Calculated properties

According to r2SCAN with HSE06 band edges, Te on the Zn site (Te_Zn) in ordered ZnTe0.5S0.5 in Cm, #8 (Wyckoff site 2a, (x, y, z) = (0.23, 0, 0.75), atomic chemical potentials minimizing the defect formation energy) has a midgap formation energy of 2.30 eV.

According to r2SCAN+rVV10, a neutral vacancy on the Te sublattice (V_Te) in ordered GeTe0.875Se0.125 in R3m, #160 (9b site (0.17, 0.83, 0.6), under Te-rich conditions) has an energy of formation of 1.95 eV.

According to DFT-r2SCAN, P migration by the interstitial mechanism in HfSiO4 (zircon-type, charge +5) (remark: r2SCAN's barrier changed by -0.31 eV from the smaller supercell to the larger, so it may not be converged in the cell's size; In r2SCAN a form with the displaced host atom further from the guest, or the host further rearranged, lies up to 0.6 eV below the lowest compact form; this method missed its lab check) has a migration barrier along [0 0 1] of 1.45 eV.

According to r2SCAN with HSE06 band edges, S incorporated on the F sublattice (S_F) in Ca5B3O9F in Cm, #8 (in the growth limit that most favours this defect) has a formation energy (charge +1, Fermi level at VBM) of 1.22 eV, a formation energy (charge 0, Fermi level at VBM) of 2.75 eV and a formation energy (charge -1, Fermi level at VBM) of 4.47 eV.

According to DFT-r2SCAN, La5N4F (011) in Immm, #71 (top layer half a plane of F, then La) has a perpendicular relaxation of the outermost fluorine atoms away from the slab's central plane of -0.20 angstrom.

According to DFT-r2SCAN, the (110) surface of C in Fd-3m (ending in C over C, from the bulk band edges) has an ionisation energy of 6.40 eV. Experiment gives C (diamond, Fd-3m) an ionisation energy of 6.02 eV (single crystal, photoelectric threshold, type IIb, photoemission).

At the DFT-r2SCAN level, a neutral vacancy on the P sublattice (V_P) in BaGe2P2 in P4_2mc, #105 (in the phosphorus-rich limit) shows an E_f (unrelaxed) of 2.11 eV and a change in total magnetic moment of 1 μB.

According to r2SCAN with HSE06 band edges, Ba incorporated on the Cs sublattice (Ba_Cs) in ZnCs3H5 in I4/mcm, #140 (site multiplicity 8, Wyckoff letter h, frac. coords 0.18 0.68 0) (remark: further charges may be stable) has an E(+1/0) - E_VBM of 2.91 eV and an E_CBM - E(+1/0) of 0.80 eV.

At the DFT-HSE06 level, filled skutterudite Ru4ThP12 (110) (top layer half a plane of P, then Ru2P2, from the bulk band edges) shows an ionisation energy of 4.56 eV.

At the DFT-HSE06 level, Si incorporated on the Ga sublattice (Si_Ga) in chalcopyrite Ga0.5Al0.5N shows an E(+1/0) - E_VBM of 4.18 eV and an E_CBM - E(+1/0) of 0.05 eV.

At the DFT-r2SCAN level, ZrNb3P6O24 (10-14) in R3, #146 (top layer Nb2O4, then O, from the bulk band edges) shows an ionisation energy of 5.27 eV.

At the DFT-r2SCAN level, ZnLa2O4 (111) in C2/m, #12 (top layer Zn, then O) shows an E_surf of 0.55 J/m².

According to DFT-HSE06, a random substitutional alloy of Mo(Se0.8835Te0.1165)2 in P6_3/mmc, #194 has a theoretical band gap of 1.38 eV.

According to DFT-r2SCAN, Ir as a dilute alloying solute in 211 MAX phase AlTi2C (remark: it replaces Al; with a chemical potential of -0.83 eV for the replaced atom) has a solution enthalpy referenced to the pure solute element of -0.47 eV.

At the DFT-r2SCAN level, a neutral vacancy on the Ta sublattice (V_Ta) in Ta3HfC4 in Pm-3m, #221 (in the tantalum-rich limit) shows an E_f (unrelaxed) of 5.39 eV and a change in total magnetic moment of 0.0 μB.

At the DFT-HSE06 level, Cd incorporated on the Cu sublattice (Cd_Cu) in chalcopyrite-type CuPN2 (remark: further charges may be stable) shows an E(+1/0) - E_VBM of 3.23 eV and an E_CBM - E(+1/0) of 0.05 eV.